Crystal; Symmetry; Functional; Remark; ΔH_f [eV atom⁻¹]
tetragonal B2Rh2Zn; I4/mmm; PBEsol; -; -0.4
orthorhombic CNRuTa; Amm2; BEEF-vdW; -; -0.1
rhombohedral Bi2Se4Sr3Te2; R-3m; rVV10; -; -1.3
orthorhombic AsGaIn3P3; Amm2; r2SCAN; -; -0.4
monoclinic Ba2La3N3O3Sr; Cm; LDA; doubtful: it includes the strain energy of another functional's geometry; -2.2
LiAgZnSiSe3Te; P1; optB88-vdW; -; -0.5
monoclinic Cd5S3Se2TeZn; Cm; mBEEF; doubtful: it includes the strain energy of another functional's geometry; -0.7
monoclinic Hf3S8Ti; C2/m; AM05; -; -1.3
rhombohedral Ga3InP3Sb; R3m; LDA; doubtful: it includes the strain energy of another functional's geometry; -0.2
trigonal CPb5Si2; P3m1; LAK; -; 0.6
orthorhombic Hg3MgS2Se2; Cmm2; HSE06; -; -0.6
monoclinic MgPbSr2Te4; P2/m; PET-OMAD-S (machine-learned potential); -; -1.1
tetragonal CdLiPTe4; I-4; PBEsol; -; -0.2
rhombohedral Fe3MnTa2; R-3m; HSE06; -; 0.1
rhombohedral NaSTeY; R3m; MACE-MPA-0 (machine-learned potential); -; -1.5
rhombohedral O6TiV3; R3; SOGGA; doubtful; -2.5
rhombohedral Cu3Pd4; R3; r2SCAN; -; -0.1
tetragonal GaMgSc2; P4/mmm; PBEsol; -; -0.4
AgScS2; P-4m2; RPA@r2SCAN; -; -1.3
trigonal Ge2SSe2Te; P3m1; LDA; doubtful: it includes the strain energy of another functional's geometry; -0.1
orthorhombic Ca4GeO8Si; F222; r2SCAN+D3(BJ); -; -3.1
orthorhombic CHf2N2W2; Imm2; r2SCAN; -; -0.7
monoclinic AsNiS4; C2/m; HSE06; doubtful: it includes the strain energy of another functional's geometry; -0.1
monoclinic As4Ba2In2Sr; C2/m; rev-vdW-DF2; doubtful: it includes the strain energy of another functional's geometry; -0.8